Computed values

Crystal; Case; Functional; Remark; Result
Pd in place of one Al atom 2.2 Å below the Al/Ir-terminated IrAl(110) surface; -; BEEF-vdW on rescaled rev-vdW-DF2 geometries; the same calculation in rev-vdW-DF2 missed its lab check on pure metals; "substitution energy E_sub (Pd on the Al site, elemental solid reference states) 3.02 eV; energy of segregation from the corresponding site 4.4 Å deep to this site (negative if favorable) -0.05 eV"
Ge in place of one Si atom 3.4 Å below the Si/Ti-terminated TiSi(210) surface; axes b < c < a; rev-vdW-DF2; this method missed its lab check on pure metals; "substitution energy E_sub (Ge on the Si site, elemental solid reference states) 0.40 eV; energy of segregation from the corresponding site 5.0 Å deep to this site (negative if favorable) 0.03 eV"
rhodium replacing one silicon atom 0.5 Å beneath the C54-phase TiSi2(131) surface terminated by silicon and titanium; a < b < c setting; r2SCAN+rVV10 on rescaled rev-vdW-DF2 geometries; "the same calculation in rev-vdW-DF2 missed its lab check on pure metals; metastable, as a structure with a displaced host atom lies lower"; "substitution energy E_sub (Rh on the Si site, elemental solid reference states) -0.10 eV; energy of segregation from the corresponding site 4.6 Å deep to this site (negative if favorable) -1.15 eV"
Al-terminated Al3Ta(110) with one Ta atom 4.0 Å below the surface replaced by Ir; -; RPBE on rescaled rev-vdW-DF2 geometries; the same calculation in rev-vdW-DF2 missed its lab check on pure metals; substitution energy E_sub (Ir on the Ta site, elemental solid reference states) -0.18 eV
Zr_Ti in Ti5Si3(0001) (Si/Ti-terminated, site depth 3.8 Å); -; r2SCAN+rVV10 on rescaled rev-vdW-DF2 geometries; "the same calculation in rev-vdW-DF2 missed its lab check on pure metals; the slab may have a lower magnetic state"; substitution energy E_sub (Zr on the Ti site, elemental solid reference states) 0.74 eV
N-terminated ε-TaN(10-11) with one Ta atom 0.9 Å below the surface replaced by Ag; -; r2SCAN+rVV10 on rescaled rev-vdW-DF2 geometries; "the same calculation in rev-vdW-DF2 missed its lab check on pure metals; a host atom moved far off its site"; "substitution energy E_sub (Ag on the Ta site, elemental solid reference states) 2.84 eV; energy of segregation from the corresponding site 3.3 Å deep to this site (negative if favorable) -2.16 eV"
Re_W substitutional defect in amorphous W4N; averaged over sites; DFT (r2SCAN); "not checked against measurements; a learned potential made the glass"; E_sub (vs. bulk Re and bulk W) -0.21 eV
Li on Ta's site in amorphous Ta4N; mean over sites; PBEsol on r2SCAN geometries; "not checked against measurements; a learned potential made the glass"; E_sub (vs. bulk Li and bulk Ta) 0.86 eV